Calculations on monoclinic (P21/c) HfO2 with Ce on 6.25% of the cation sites (clamped to the polar phase's (001) plane at -1% biaxial strain, in its own lowest orientation, one quasi-random Hf30Ce2O64 cell) with r2SCAN+rVV10 yield a mean Bader charge of Ce of 2.41 e, a mean Bader charge of Hf of 2.72 e and a mean Bader charge of O of -1.35 e.